Task: estimate the PBEsol result for the band of the Si-P stretch of PH2 bonded to Si (mixed with the motion of the slab's own bonds; one mode per cell) at the reacting site after the step PH3(g) → PH2* + H* (at two neighbouring top atoms (bare Si and bare Si)) on otherwise H-terminated Si(111) (A$_{cell}$ = 1.2 nm²) (remark: the product may have lower forms).
Answer: bond length averaged over the stretching bonds 2.275 Å

Q: What does r2SCAN+rVV10 give for the band of the C-H stretch of CH bonded to two C and Ru (the higher in wavenumber of 2 such; 3 modes per cell) at the reacting site after the step aniline → NHPh* + H* (aniline dissociates at a bond to H) on clean Ru(0001) (A$_{cell}$ = 1.0 nm²) (remark: the product may have lower forms)?
A: The bond length averaged over the stretching bonds is 1.087 Å and the bond-projected interatomic force constant in Cartesian coordinates is 31.9 eV/Å².

Task: estimate the rev-vdW-DF2 result for the band of the Hf-N stretch of NH2 bonded to Hf (mixed with the rock of NH2 bonded to Hf and Si; motion of the slab's own bonds; one mode per cell) at the reacting site after the step N-HfCl3* + NH3 → N-HfCl2(NH2)* + HCl (earlier: HfCl4 binds at N-H and loses Cl as HCl) on β-Si$_3$N$_4$(0001) (NH$_2$: 6.0 nm⁻², NH: 6.0 nm⁻²) (A$_{cell}$ = 1.5 nm²) (remark: the product may have lower forms).
Answer: bond length averaged over the stretching bonds 2.119 Å

Q: What does rev-vdW-DF2 give for the band of the O-H stretch of hydrogen-bonded OH bonded to Si (the higher in wavenumber of 2 such; 7 modes per cell) on α-quartz SiO2(0001) with 9.7 geminal silanols per nm² (A$_{cell}$ = 1.4 nm²)?
A: The bond length averaged over the stretching bonds is 0.988 Å.